Computed values

| Formula | Case | Functional | Remark | Result |
|---|---|---|---|---|
| pristine RuO2(110) surface | etch step NF3(g) → F (on 1 Ru) + NF2 (on 1 Ru) (NF3 breaking its N-F bond), simulation cell with a 1.18 nm² cross-section parallel to the surface | RPBE//r2SCAN+rVV10 | not checked against measurements; its electronic state is in doubt; r2SCAN+rVV10's magnetism here may be an artefact | E_ads before reaction (negative = bound) 0.11 eV; ΔE from the separated reactants to the product -1.60 eV |
| I/Ge(100)-(2×1) with I-Ge-Ge-I dimers | etch step (*Ge)2(*GeI)GeI + HCl(g) → (*Ge)2GeICl + *GeHI (HCl breaking the Ge-Ge dimer bond), computational cell spanning 1.28 nm² in the surface plane | r2SCAN+rVV10 | not checked against measurements | adsorption energy E_ads before reaction (negative = exothermic) -0.21 eV; reaction energy ΔE_r (product relative to isolated reactants) 1.04 eV |
| hydroxylated monoclinic HfO2(-111), with 2.3 terminal OH, 2.3 bridging OH and 2.3 H2O per nm² | reaction O-H* + Sn(NMe2)4 → O-Sn(NMe2)3* + HNMe2 (first ligand exchange), 1.31 nm² cell | RPBE//r2SCAN+rVV10 | not checked against measurements | E_ads before reaction (negative = bound) 0.91 eV; reaction energy after desorption of the gaseous product, relative to the separated reactants 0.71 eV; E_rxn at the most stable site found (separated products vs. separated reactants) 0.64 eV; E(adsorbed products) − E(separated reactants), before desorption 0.92 eV; energy required to desorb the gaseous product -0.21 eV |
| α-AlF3(01-12), five-coordinated site | ligand transfer F* + B(CH3)3 → CH3* + BF(CH3)2, which hands CH3 to a top Al atom (originally bonded to 5 F), simulation cell with a 1.92 nm² cross-section parallel to the surface | ωB97M-V//r2SCAN+rVV10 | not checked against measurements | E_ads before reaction (negative = bound) -0.71 eV; ΔE_r from isolated reactants to desorbed products 1.19 eV; energy of the adsorbed products relative to the separated reactants, before desorption -0.18 eV; E_des(product) 1.37 eV |
| α-cristobalite SiO2(101) with 4.9 single Si-OH groups per nm² | reaction O-SnMe(NMe2)2* + O3 → O-Sn(NMe2)2(OOOMe)* (oxidant's insertion; following O-H* + SnMe(NMe2)3 → O-SnMe(NMe2)2* + HNMe2; the grafted Sn is bonded to one O of the surface), cell cross-section 1.63 nm² parallel to the surface | rev-vdW-DF2//r2SCAN+rVV10 | not checked against measurements; the surface has already gained unpaired spins | E_ads before reaction (negative = bound) -0.87 eV |
| clean Si0.5Ge0.5(001)-2×1, strained to the lattice of Si (−2.0%) | reaction AsH3(g) → AsH2* + H* (dissociative adsorption; AsH2 goes to the Si atom and H to the Ge atom) at the two atoms of one dimer (bare Si and bare Ge), 2.36 nm² cell | HSE06-D3(BJ)//r2SCAN+rVV10 | not checked against measurements; one random arrangement of the alloy | E_ads before reaction (negative = bound) -1.14 eV; ΔE_rxn from the separated reactants to the product -2.07 eV |
| InN(000-1) surface with hydrogen adatoms | reaction Al(CH3)3(g) + H* → Al(CH3)2* + CH4(g) (exchange with a surface group; the molecule's C atom bonds to the surface group's H atom, and the rest of the molecule stays on the surface) at a surface N atom, θ_H = 0.75 ML, cell area 1.30 nm² | rev-vdW-DF2//r2SCAN+rVV10 | not checked against measurements | E_ads before reaction (negative = bound) -2.11 eV; reaction energy after desorption of the gaseous product, relative to the separated reactants -1.12 eV; E(adsorbed products) − E(separated reactants), before desorption -1.29 eV; energy required to desorb the gaseous product 0.17 eV |
| fluorinated wz-ZnO(10-10), 11.9 F nm⁻² | ligand transfer F* + SiF2Cl2 → Cl* + SiF3Cl, which hands Cl to a top Zn atom (originally bonded to 4 F and 1 O), simulation cell with a 1.34 nm² cross-section parallel to the surface | rev-vdW-DF2//r2SCAN+rVV10 | not checked against measurements; the surface is metastable, as it has a lower form | E_ads before reaction (negative = bound) -0.32 eV; ΔE_r from isolated reactants to desorbed products -1.03 eV; energy of the adsorbed products relative to the separated reactants, before desorption -1.30 eV; E_des(product) 0.27 eV |
| AlN(10-10), outermost Al atoms each bonded to one OH, outermost N atoms each bonded to one H | reaction O-H* + Si2Cl6 → O-Si(SiCl3)Cl2* + HCl (first ligand exchange; SiCl3 = trichlorosilyl), cell cross-section 0.93 nm² parallel to the surface | r2SCAN+rVV10 | not checked against measurements | E_ads before reaction (negative = bound) -0.67 eV; reaction energy after desorption of the gaseous product, relative to the separated reactants -0.83 eV; E_rxn at the most stable site found (separated products vs. separated reactants) -0.96 eV; E(adsorbed products) − E(separated reactants), before desorption -1.02 eV; energy required to desorb the gaseous product 0.19 eV |
| H-covered (110) surface of diamond | reaction SiH3(g) + H* → SiH4(g) (abstraction by a radical) at a surface C atom, cell cross-section 1.07 nm² parallel to the surface | RPBE//r2SCAN+rVV10 | not checked against measurements | E_ads before reaction (negative = bound) 0.11 eV; reaction energy after desorption of the gaseous product, relative to the separated reactants 0.12 eV; E(adsorbed products) − E(separated reactants), before desorption 0.25 eV; energy required to desorb the gaseous product -0.13 eV |
| clean bixbyite-type In2O3(111) | etch step *InCl2 + HCl(g) → *InCl2-Cl + H (on 1 O) (HCl splitting its H-Cl bond; once the site has reacted with 2 HCl), computational cell spanning 1.78 nm² in the surface plane | HSE06-D3(BJ)//r2SCAN+rVV10 | not checked against measurements; the reference surface relaxed to a lower form | adsorption energy E_ads before reaction (negative = exothermic) -0.60 eV |
| α-MoO3 (010), clean surface | ligand transfer O* + TaF5 → O-TaF4* + F*, which hands F to a top Mo atom (originally bonded to 6 O), simulation cell with a 1.29 nm² cross-section parallel to the surface | rev-vdW-DF2//r2SCAN+rVV10 | not checked against measurements; the slab may be too thin | E_ads before reaction (negative = bound) -0.55 eV; energy of reaction at the most stable site found, referenced to the separated reactants -0.03 eV |
| clean AlAs(001) with the β form of the centred (4×4) reconstruction | reaction HCl(g) → Cl* + H* (dissociative adsorption) at the two atoms of one dimer (bare As and bare As), mid-block dimer, 1.28 nm² cell | HSE06-D3(BJ)//r2SCAN+rVV10 | not checked against measurements | adsorption energy E_ads of the reactant (negative = exothermic) -0.24 eV; ΔE_rxn (separated reactants → product) 0.52 eV |
| 4H-SiC(000-1) surface with each topmost C atom terminated by one H atom | etch step (*Si)3CH + H(g) → (*Si)2CH2 + *Si• (H• breaking the C-Si back bond, from the C side), computational cell spanning 0.98 nm² in the surface plane | r2SCAN+rVV10 | not checked against measurements; on the hexagonally stacked one of this polytype's two terraces | adsorption energy E_ads before reaction (negative = exothermic) -0.08 eV; reaction energy ΔE_r (product relative to isolated reactants) 0.38 eV |
| Cl/NH-terminated β-Si3N4(0001) (6.0 Cl/nm², 6.0 NH/nm²) | etch step (*N)2(*NH)SiCl + H2O(g) → (*N)2SiCl(OH)···*NH2 (H2O adding across the Si-N back bond (to *NH)), computational cell spanning 1.50 nm² in the surface plane | HSE06-D3(BJ)//r2SCAN+rVV10 | not checked against measurements | adsorption energy E_ads before reaction (negative = exothermic) -0.16 eV; energy of reaction from isolated reactants to product at the most favorable site sampled 1.53 eV |
| Si(100)-(2×1), with one H on each dimer atom | reaction Si-H* + SiH3Me → Si-SiH2Me* + H2 (ligand exchange on a hydrogen-ended surface), 1.18 nm² cell | RPBE//r2SCAN+rVV10 | not checked against measurements | adsorption energy E_ads of the reactant (negative = exothermic) 0.17 eV; ΔE from infinitely separated reactants to infinitely separated products 0.11 eV |
| LaCl3(10-10) surface | ligand transfer Cl* + H(Me2amd) → Me2amd* + HCl (Me2amd = N,N'-dimethylacetamidinate), which hands Me2amd to a top La atom (originally bonded to 8 Cl), simulation cell with a 1.96 nm² cross-section parallel to the surface | r2SCAN+rVV10 | not checked against measurements | E_ads before reaction (negative = bound) -1.50 eV; ΔE_r from isolated reactants to desorbed products 0.53 eV; energy of the adsorbed products relative to the separated reactants, before desorption 0.33 eV; E_des(product) 0.20 eV |
| bare anatase TiO2(001) | etch step *TiCl3 + HCl(g) → *TiCl3-Cl + H (on 1 Cl) (HCl splitting its H-Cl bond; once the site has reacted with 3 HCl), 1.28 nm² cell | r2SCAN+rVV10 | not checked against measurements; the surface is metastable, as it has a lower form | E_ads before reaction (negative = bound) -0.47 eV |
| hydroxylated α-Al2O3(0001) with 15.3 bridging OH per nm² | reaction O-Si(SiCl3)Cl2* + H2O → O-Si(SiCl3)Cl(OH)* + HCl (co-reactant's ligand exchange; following O-H* + Si2Cl6 → O-Si(SiCl3)Cl2* + HCl; the grafted Si is bonded to one O and two OH of the surface; SiCl3 = trichlorosilyl), calculated in a cell of 1.37 square nanometers | RPBE//r2SCAN+rVV10 | not checked against measurements | adsorption energy E_ads of the reactant (negative = exothermic) -0.40 eV; ΔE from infinitely separated reactants to infinitely separated products -0.15 eV; ΔE from infinitely separated reactants to infinitely separated products for the best of the sites tested -0.26 eV; energy of reaction with all products still adsorbed, relative to the isolated reactants -0.24 eV; ΔE_des (gaseous product) 0.09 eV |
| hydroxylated β-Ga2O3(010), with 5.8 terminal OH and 5.8 bridging OH per nm² | reaction OH* + AcOH → OAc* + H2O (surface group's replacement), 1.37 nm² cell | r2SCAN+rVV10 | not checked against measurements | E_ads before reaction (negative = bound) -1.37 eV; reaction energy after desorption of the gaseous product, relative to the separated reactants -0.64 eV; E(adsorbed products) − E(separated reactants), before desorption -1.37 eV; energy required to desorb the gaseous product 0.73 eV |
| (110)-oriented rutile SnO2 with a bare surface | ligand transfer O* + MoF6 → O-MoF5* + F*, which hands F to a top Sn atom (originally bonded to 5 O), simulation cell with a 1.29 nm² cross-section parallel to the surface | HSE06-D3(BJ)//r2SCAN+rVV10 | not checked against measurements; sensitive to the slab's thickness | E_ads before reaction (negative = bound) -1.58 eV; ΔE from the separated reactants to the product -2.11 eV; energy of reaction at the most stable site found, referenced to the separated reactants -2.47 eV |
| GaN(0001) with 75 % Cl coverage relative to top-layer Ga | ligand transfer Cl* + HCOOH → HCOO* + HCl, which hands HCOO to a top Ga atom (originally bonded to 3 N and 2 Cl), simulation cell with a 1.05 nm² cross-section parallel to the surface | r2SCAN+rVV10 | not checked against measurements; the polar slab has an unscreened field | E_ads before reaction (negative = bound) -0.80 eV; reaction energy ΔE = E(separated products) − E(separated reactants), lowest-energy surface structure found -0.67 eV |
| clean GaAs(001)-c(4×4)β | reaction NH2N(CH3)2(g) → NH2* + N(CH3)2* (dissociative adsorption) at the two atoms of one dimer (bare As and bare As), the dimer is the middle one of its block, 1.28 nm² cell | HSE06-D3(BJ)//r2SCAN+rVV10 | not checked against measurements | E_ads before reaction (negative = bound) -0.60 eV |